First-principles data

Crystal, Case, Theory, Remark, Result
pristine β-Si3N4(10-10), "Cl atom (in ClH2Si; bonded to Si) of reacted SiH2Cl2 (split into ClH2Si (on N) and Cl (on Si)), 0.76 nm⁻² coverage", PBEsol ΔSCF on r2SCAN+rVV10 geometries, not checked against measurements; other products may be lower, Cl 2p3/2 binding energy minus that of Cl bonded to Si in gaseous SiH2Cl2 -1.05 eV
bare C54-TiSi2(001), "Cl atom (bonded to Si) of intact adsorbed SiH3Cl, coverage 0.64 per nm²", r2SCAN ΔSCF on r2SCAN+rVV10 geometries, "not checked against measurements; the thin slab distorts; the surface is metastable, as it has a lower form; at best metastable, as a reacted form is lower", "ΔBE(Cl 2p3/2) vs. Cl bonded to Si in SiH3Cl(g) (adsorbate-free surface work function Φ added) -3.76 eV; Cl 2p3/2 BE shift, initial-state part (adsorbate-free surface WF added, reference: Cl bonded to Si in gas-phase SiH3Cl) -1.13 eV; electronic relaxation part of the work-function-corrected chlorine 2p3/2 XPS shift vs. Cl attached to Si in SiH3Cl vapour (Φ of the adsorbate-free surface added) -2.63 eV"
bare Rh(111), "Cl atom (bonded to Ta, and to 2 Rh of the surface; one of 2 alike) of intact adsorbed TaCl5, coverage 1.01 per nm²", r2SCAN ΔSCF on r2SCAN+rVV10 geometries, not checked against measurements, "ΔE_B(Cl 2p3/2) + Φ(adsorbate-free surface), relative to the average over 5 Cl bonded to Ta in gaseous TaCl5 -2.12 eV; initial-state part of the Cl 2p3/2 shift (relative to Cl bonded to Ta in gaseous TaCl5, a mean over 5 such atoms, after adding the adsorbate-free surface's work function) 0.64 eV; final-state (screening) part of the Cl 2p3/2 shift (relative to Cl bonded to Ta in gaseous TaCl5, a mean over 5 such atoms, after adding the adsorbate-free surface's work function) -2.76 eV"
clean m-HfO2(001), "Cl atom (bonded to Cl, and to Hf of the surface) of intact adsorbed Cl2, 0.95 nm⁻² coverage", HSE06 ΔSCF on r2SCAN+rVV10 geometries, "not checked against measurements; the surface is metastable, as it has a lower form; partly dissociated, with a bond stretched by over 18%; at best metastable, as a reacted form is lower; a bond of the surface opens", Cl 2p3/2 core-level shift (CLS) from Cl bonded to Cl in the free Cl2 molecule -3.70 eV
(0001) surface of AlN with three fluorine atoms for every four outermost aluminum atoms, "Cl atom (bonded to Al of the surface) of reacted SiMe3Cl (split into C3H9Si (on F) and Cl (on Al)), 1.00 nm⁻² coverage", HSE06 ΔSCF on r2SCAN+rVV10 geometries, not checked against measurements; the slab has an unscreened polarization field; other products may be lower, Cl 2p3/2 core-electron binding energy (CEBE) shift referenced to Cl attached to Si in an isolated Si(CH3)3Cl molecule -0.59 eV
bare GaAs(110) surface, "Cl atom (bonded to Al, and to Ga of the surface) of intact adsorbed AlMe2Cl, 0.74 nm⁻² coverage", HSE06 ΔSCF on r2SCAN+rVV10 geometries, not checked against measurements, E_B(Cl 2p3/2) minus E_B of Cl bonded to Al in gaseous AlMe2Cl -1.35 eV
clean (111) surface of copper, "Cl atom (in BCl2; bonded to B) of the adsorbed product of the step BCl3 → BCl2* + Cl*, 1.14 nm⁻² coverage", PBEsol ΔSCF on r2SCAN+rVV10 geometries, not checked against measurements; the product may have lower forms, ΔBE(Cl 2p3/2) vs. Cl bonded to B in BCl3(g) (adsorbate-free surface work function Φ added) -2.93 eV
clean (111) surface of aluminum, "Cl atom (bonded to Ta; Cl-Ta 2.37 Å) of intact adsorbed TaCl5, 0.91 nm⁻² coverage", r2SCAN ΔSCF on r2SCAN+rVV10 geometries, "not checked against measurements; a charge-transfer final state, so the main line may lie higher", "ΔE_B(Cl 2p3/2) + Φ(adsorbate-free surface), relative to the average over 5 Cl bonded to Ta in gaseous TaCl5 -4.53 eV; final-state (screening) part of the Cl 2p3/2 shift (relative to Cl bonded to Ta in gaseous TaCl5, a mean over 5 such atoms, after adding the adsorbate-free surface's work function) -2.12 eV"
bare TiN(100) surface, "Cl atom (bonded to Si) of intact adsorbed SiH3Cl, 0.86 nm⁻² coverage", PBEsol ΔSCF on r2SCAN+rVV10 geometries, "not checked against measurements; at best metastable, as a reacted form is lower; the hole is probably overscreened in this small cell; a charge-transfer final state, so the main line may lie higher", ΔBE(Cl 2p3/2) vs. Cl bonded to Si in SiH3Cl(g) (adsorbate-free surface work function Φ added) -4.17 eV
fluorine-terminated silicon (111) with one fluorine atom on each outermost silicon atom, "Cl atom (in C2H6AlCl; bonded to Al, and to Si of the surface) of reacted AlMe2Cl (turned into C2H6AlClF (with F from the slab, on Si)), 0.87 nm⁻² coverage", PBEsol ΔSCF on r2SCAN+rVV10 geometries, not checked against measurements; an idealized termination; other products may be lower, E_B(Cl 2p3/2) minus E_B of Cl bonded to Al in gaseous AlMe2Cl 0.54 eV
gaseous dichlorosilane (SiH2Cl2), "Cl atom (bonded to Si; one of 2 alike), single molecule in vacuum", CCSD(T) with a fixed core hole on r2SCAN+rVV10 geometries, -, Cl 2p3/2 binding energy minus that of Cl bonded to H in gaseous HCl -0.89 eV
bare W(110), "Cl atom (bonded to Si) of intact adsorbed Si(nPr)Cl3, coverage 0.88 per nm²", PBEsol ΔSCF on r2SCAN+rVV10 geometries, "not checked against measurements; at best metastable, as a reacted form is lower; a charge-transfer final state, so the main line may lie higher", "core-level Cl 2p3/2 binding-energy shift (relative to Cl bonded to Si in gaseous Si(nPr)Cl3, after adding the adsorbate-free surface's work function) -0.70 eV"
amorphous Al2O3 with 7.2 OH per nm², "Cl atom (bonded to Mo; accepting 2 H bonds from O; one of 4 alike) of intact adsorbed MoCl5, coverage 0.90 per nm²", r2SCAN ΔSCF on r2SCAN+rVV10 geometries, "not checked against measurements; one small patch, and a learned potential made the glass; the surface is metastable, as it has a lower form", "Cl 2p3/2 binding energy minus that of Cl bonded to H in gaseous HCl -3.62 eV; Cl 2p3/2 BE shift, initial-state part (reference: Cl bonded to H in gas-phase HCl) -0.79 eV; final-state relaxation contribution to the Cl 2p3/2 chemical shift from chlorine bonded to hydrogen in the free HCl molecule -2.83 eV"
Pt(111)-(2×2) with 0.25 ML of O in fcc sites, "Cl atom (bonded to Pt of the surface) of reacted SiMe3Cl (split into C3H9Si (on O) and Cl (on Pt)), 0.94 nm⁻² coverage", PBEsol ΔSCF on r2SCAN+rVV10 geometries, not checked against measurements; other products may be lower, "core-level Cl 2p3/2 binding-energy shift (relative to Cl bonded to Si in gaseous SiMe3Cl, after adding the adsorbate-free surface's work function) -2.53 eV"
"TiO2(001) (anatase, hydroxylated, terminal OH at 4.7 nm⁻²)", "Cl atom (bonded to Si, and to Ti of the surface; one of 2 alike) of intact adsorbed SiHCl3, 0.78 nm⁻² coverage", HSE06 ΔSCF on r2SCAN+rVV10 geometries, not checked against measurements; the real surface's full reconstruction is left out, Cl 2p3/2 binding energy minus that of Cl bonded to Si in gaseous SiHCl3 -1.92 eV
"zinc-blende ZnS(110) surface with one H2S for every top-layer Zn, a third of them dissociated into SH and H", "Cl atom (in Cl3Ti; bonded to Ti; one of 3 alike) of the adsorbed product of the step S-H* + TiCl4 → S-TiCl3* + HCl, 0.82 nm⁻² coverage", PBEsol ΔSCF on r2SCAN+rVV10 geometries, "not checked against measurements; the surface is metastable, as it has a lower form; the product may have lower forms", Cl 2p3/2 binding energy minus that of Cl bonded to Ti in gaseous TiCl4 -2.17 eV
bare (10-10) facet of hexagonal wurtzite ZnO, "Cl atom (bonded to Hf, and to Zn of the surface; one of 4 alike) of intact adsorbed HfCl4, 0.75 nm⁻² coverage", HSE06 ΔSCF on r2SCAN+rVV10 geometries, not checked against measurements, Cl 2p3/2 binding energy minus that of Cl bonded to Hf in gaseous HfCl4 -1.78 eV
amorphous InGaZnO4 surface at a coverage of 6.9 OH per nm², "Cl atom (in AlCl; bonded to Al; accepting an H bond from O) of the adsorbed product of the step O-H* + O-AlMeCl* → (O)2AlCl* + CH4 (earlier: AlMe2Cl monomer binds at O-H and loses Me as CH4), 0.86 nm⁻² coverage", r2SCAN ΔSCF on r2SCAN+rVV10 geometries, "not checked against measurements; one small patch, and a learned potential made the glass; the surface is metastable, as it has a lower form; the product may have lower forms", E_B(Cl 2p3/2) minus E_B of Cl bonded to Al in gaseous AlMe2Cl -1.97 eV; initial-state part of the Cl 2p3/2 shift (relative to Cl bonded to Al in gaseous AlMe2Cl) -0.85 eV; final-state (screening) part of the Cl 2p3/2 shift (relative to Cl bonded to Al in gaseous AlMe2Cl) -1.12 eV
"hydroxylated monoclinic ZrO2(-111), with 4.5 bridging OH per nm²", "Cl atom (bonded to Si, and to Zr of the surface; accepting an H bond from O) of intact adsorbed Si2Cl6, coverage 0.75 per nm²", r2SCAN ΔSCF on r2SCAN+rVV10 geometries, "not checked against measurements; partly dissociated, with a bond stretched by over 18%; a bond of the surface opens", "Cl 2p3/2 binding energy minus that of Cl bonded to Si in gaseous Si2Cl6 -2.91 eV; Cl 2p3/2 BE shift, initial-state part (reference: Cl bonded to Si in gas-phase Si2Cl6) -1.52 eV; final-state relaxation contribution to the Cl 2p3/2 chemical shift from chlorine bonded to silicon in the free Si2Cl6 molecule -1.39 eV"
bare In0.5Ga0.5As(110) surface, "Cl atom (bonded to Mo) of intact adsorbed MoO2Cl2, 0.69 nm⁻² coverage", PBEsol ΔSCF on r2SCAN+rVV10 geometries, "not checked against measurements; the alloy is an ordered stand-in; less sure, as electrons probably drifted into a level that the hole pulls down", Cl 2p3/2 binding energy minus that of Cl bonded to Mo in gaseous MoO2Cl2 -3.09 eV
"bare θ-TaN(0001), ending in Ta", "Cl atom (bonded to 3 Ta of the surface) of reacted MoO2Cl2 (split into ClMo (on Ta), 2 × O (on Ta) and Cl (on Ta)), 1.12 nm⁻² coverage", PBEsol ΔSCF on r2SCAN+rVV10 geometries, "not checked against measurements; the surface is metastable, as it has a lower form; other products may be lower", ΔBE(Cl 2p3/2) vs. Cl bonded to Mo in MoO2Cl2(g) (adsorbate-free surface work function Φ added) -1.22 eV
"CoSi2(111) (bare, Si-Co-Si termination)", "Cl atom (bonded to W, and to Co and Si of the surface) of intact adsorbed WOCl4, 0.91 nm⁻² coverage", r2SCAN ΔSCF on r2SCAN+rVV10 geometries, "not checked against measurements; partly dissociated, with a bond stretched by over 18%; at best metastable, as a reacted form is lower", "ΔBE(Cl 2p3/2) vs. Cl bonded to W in WOCl4(g) (adsorbate-free surface work function Φ added) -2.23 eV; Cl 2p3/2 BE shift, initial-state part (adsorbate-free surface WF added, reference: Cl bonded to W in gas-phase WOCl4) 0.43 eV; electronic relaxation part of the work-function-corrected chlorine 2p3/2 XPS shift vs. Cl attached to W in WOCl4 vapour (Φ of the adsorbate-free surface added) -2.66 eV"
clean (0001) surface of cobalt, "Cl atom (in Cl4W; bonded to W, and to Co of the surface; one of 2 alike) of reacted WCl6 (split into Cl4W (on Co) and 2 × Cl (on Co)), 1.19 nm⁻² coverage", r2SCAN ΔSCF on r2SCAN+rVV10 geometries, not checked against measurements; other products may be lower, "ΔBE(Cl 2p3/2) vs. Cl bonded to W in WCl6(g) (adsorbate-free surface work function Φ added) -2.29 eV; Cl 2p3/2 BE shift, initial-state part (adsorbate-free surface WF added, reference: Cl bonded to W in gas-phase WCl6) -0.13 eV; electronic relaxation part of the work-function-corrected chlorine 2p3/2 XPS shift vs. Cl attached to W in WCl6 vapour (Φ of the adsorbate-free surface added) -2.16 eV"
"dried amorphous SiO2 surface with strained, exposed Si and a free OH density of 1.4 nm⁻²", "Cl atom (in Cl5Ta; bonded to Ta; Cl-Ta 2.32 Å; one of 3 alike) of reacted TaCl5 (inserted into a surface Si-O bond), 0.69 nm⁻² coverage", PBEsol ΔSCF on r2SCAN+rVV10 geometries, "not checked against measurements; one small patch, and a learned potential made the glass; the surface is metastable, as it has a lower form; other products may be lower", Cl 2p3/2 binding energy shift with respect to the mean Cl bonded to Ta in the free TaCl5 molecule (5 atoms) -1.53 eV
bare (111) slab of bixbyite-phase In2O3, "Cl atom (in Cl3Hf; bonded to Hf, and to In of the surface; one of 2 alike) of reacted HfCl4 (split into Cl3Hf (on In and O) and Cl (on In)), 0.56 nm⁻² coverage", PBEsol ΔSCF on r2SCAN+rVV10 geometries, not checked against measurements; other products may be lower, Cl 2p3/2 binding energy minus that of Cl bonded to Hf in gaseous HfCl4 -2.31 eV
gaseous chlorine (Cl2), "Cl atom (bonded to Cl; one of 2 alike), isolated molecule", CCSD(T) with a fixed core hole on r2SCAN+rVV10 geometries, -, Cl 2p3/2 binding energy minus that of Cl bonded to H in gaseous HCl 0.45 eV
bare Cu2O(111) surface, "Cl atom (in Cl3Si; bonded to Si; one of 2 alike) of reacted SiCl4 (split into Cl3Si (on Cu and O) and Cl (on Cu)), 0.81 nm⁻² coverage", r2SCAN ΔSCF on r2SCAN+rVV10 geometries, "not checked against measurements; another termination may be more stable; the surface is metastable, as it has a lower form; includes a rearrangement of the slab; other products may be lower; less sure, as electrons probably drifted into a level that the hole pulls down", Cl 2p3/2 binding energy minus that of Cl bonded to Si in gaseous SiCl4 -1.17 eV; final-state relaxation contribution to the Cl 2p3/2 chemical shift from chlorine bonded to silicon in the free SiCl4 molecule -1.58 eV